Simulation summary

Calculations on the band of the Si-H stretch of SiH2 bonded to two O (the higher in wavenumber of 2 such; one mode per cell) at the reacting site after the step O-H* + O-SiH2(NEt2)* → (O)2SiH2* + HNEt2 (earlier: SiH2(NEt2)2 binds at O-H and loses NEt2 as HNEt2) on amorphous InGaZnO4 surface carrying 6.9 × 10¹⁴ OH/cm² (supercell cross-section 1.2 nm²) with rev-vdW-DF2 (remark: such values missed their lab check in r2SCAN+rVV10; one small patch, and a learned potential made the glass; the product may have lower forms) yield a ν̃_harm of 2147 cm-1.